DFT results

## hexagonal LiDyGe (lithium dysprosium germanide) (space group P-62m)
DFT (r2SCAN) results
fraction of incident sunlight absorbed by an opaque specimen: 52 %
fraction of daylight transmitted by a 10-nm-thick film: 21 %
width of the photon-energy range with hyperbolic dispersion: 0.00 eV
mean interband ε″ (800–2500 nm): 12

## orthorhombic LuTeBr (space group Pmmn)
r2SCAN+rVV10 shifted to the HSE06 gap results
refractive index n_a at 589 nm: 2.63
refractive index for 589 nm light polarised parallel to the b-axis: 2.88
refractive index at 589 nm for light polarized along c: 2.40

## monoclinic Mn-Cu-Au compound MnCu2Au2 (space group C2/m)
DFT (r2SCAN) results
worst-axis resistivity scaling figure of merit ρ_0 × λ: 11.2 ×10⁻¹⁶ Ω m²
current spin polarization: 43 %

## Y3Ge2Se (space group Immm)
DFT (r2SCAN) results
worst-axis resistivity scaling figure of merit ρ_0 × λ: 33.7 ×10⁻¹⁶ Ω m²

## monoclinic Rh2Pt8Sb (rhodium platinum antimonide) (space group C2/m)
DFT (r2SCAN) results
Sb 5p orbital occupancy per atom: 3.1
Sb 5p-band center vs. E_F (occupied states): -5.85 eV

## tetragonal Fe-Pt-Ag compound FePt5Ag2 (space group I4/mmm)
DFT (r2SCAN) results
ε_2^inter(3 eV): 13
ε_2^inter(5 eV): 5.0

## orthorhombic Ca2CdBiSb (calcium cadmium bismuth antimonide) (space group Cmc21)
r2SCAN+rVV10 shifted to the HSE06 gap results
n(0): 3.52
high-frequency dielectric constant ε_∞: 12.4
refractive index at 589 nm: 4.49
long-wavelength refractive-index anisotropy: 0.166
optical anisotropy Δn (589 nm): 0.448
direct absorption edge (α = 1 μm⁻¹): 0.93 eV

## cubic AlPuF6 (aluminum plutonium fluoride) (space group Fm-3m)
DFT (r2SCAN) results
magnetization: 0.42 T

## rhombohedral Y8AsP3S4 (space group R-3m)
DFT (r2SCAN) results
second-order elastic constant C11: 170 GPa
second-order elastic constant C12: 45.4 GPa
second-order elastic constant C13: 60.0 GPa
second-order elastic constant C33: 147 GPa
second-order elastic constant C44: 77.4 GPa
second-order elastic constant C14: -21.7 GPa

## orthorhombic GdLuO3 (gadolinium lutetium oxide) (space group Pnma)
DFT (r2SCAN) results
mean Gd spin moment together with the spin it induces in its surroundings: 7 μ_B

## C10H6Br6HgN2 (space group C2/m)
r2SCAN+rVV10 results
formation energy relative to the convex hull: 281 meV atom⁻¹
cohesive energy E_c: 4.42 eV per atom
ρ_calc: 3.47 g/cm3
ΔH_f (incl. SOC): -0.005 eV per atom

## monoclinic FeNiSb4 (iron nickel antimonide) (space group P2/m)
DFT (r2SCAN) results
remark: metallic, and in good metals electrons carry most of the heat
Pugh's ratio B/G: 1.77
longitudinal speed of sound: 4.24 km s⁻¹
transverse sound velocity: 2.40 km s⁻¹
mean sound velocity v_m: 2.67 km s⁻¹
Debye temperature (Θ_D): 289 K
amorphous limit of the lattice thermal conductivity: 0.67 W m⁻¹ K⁻¹